Calculated properties

* GaAs (space group F-43m), Ga_As at the Ga-core Lomer edge dislocation, Burgers vector 1/2⟨110⟩, line along ⟨110⟩, glide plane (001), core structure: 5/7 ring, one defect per 16.0 Å of line: HSE06 on r2SCAN geometries (remark: not checked against measurements; the crystal between the cell's cores is strongly sheared) bulk defect level (-1/-2) above Ev 0.73 eV